1. VCoSi (Pnma), (100) surface, 5.9 Å film: MS2 work function φ 4.78 eV
2. monoclinic ZnMgO2 (C2/m), neutral zinc monovacancy (V_Zn) (site 1 of 2), 24-atom supercell, referenced to the pure elements: SevenNet-l3i5 (machine-learned potential) defect formation enthalpy ΔHf 3.97 eV